Crystal	Symmetry	Method	Calculated bandgap energy [eV]
Cs1 F8 H2 Pa1	P-3	DFT-HSE06	6.8